When Cr on Al's site in wurtzite AlN (space group P63mc) (charge +1, 2 unpaired electrons) is calculated with hybrid DFT (HSE06), the Cr–N interatomic distance (3 closest N neighbours) is 1.86 Å, the force constant k of the Cr–N stretch (3 nearest N atoms) is 11.6 eV/Å², the distance between Cr and its 4th closest N neighbour is 1.88 Å and the k_stretch(Cr–N) for the 4th nearest N is 9.9 eV/Å².